Calculated properties

Q: What does hybrid DFT (HSE06) give for Tl3MoF7 in Cm?
A: The calculated band gap is 2.94 eV.

Task: estimate the DFT (r2SCAN) result for Zr₄ZnSb in P4/mcc, No. 124.
Answer: Zr 4d partial density of states at the Fermi level per eV per Zr atom 1.02, Zn 3d partial density of states at the Fermi level per eV per Zn atom 0.028, Sb 5s partial density of states at the Fermi level per eV per Sb atom 0.020 and Sb 5p partial density of states at the Fermi level per eV per Sb atom 0.12

Task: estimate the r2SCAN+rVV10 result for Fr₆IBr₅ in C2/m, No. 12.
Answer: volume per atom 51.5 Å³ per atom

Q: What does r2SCAN+U+rVV10 give for Cu₅MnBr₁₂ in C2/m, No. 12?
A: The CBM effective mass is 2.80 m₀.

Q: What does DFT (r2SCAN) give for Ca₇Pt₂Au₂ in Imm2, No. 44?
A: The product of resistivity and electron mean free path along the least favourable axis is 27.3 ×10⁻¹⁶ Ω m².

Q: What does r2SCAN+rVV10 give for RuCuSb₆ in C2/m, No. 12?
A: The ΔH_f is -0.07 eV/atom.

Task: estimate the r2SCAN + SOC result for MgP₄O₆Cl₁₀ in P1̄, No. 2.
Answer: valence-band spin splitting Δ_v 0.00 meV, valence-band spin-splitting coefficient α 0.00 eV Å, CB spin splitting 0.00 meV and conduction-band spin-splitting coefficient α 0.00 eV Å

Task: estimate the r2SCAN + SOC result for lithium hexafluorobismuthate in R3̄, No. 148.
Answer: r²SCAN energy gap with spin-orbit interaction 3.77 eV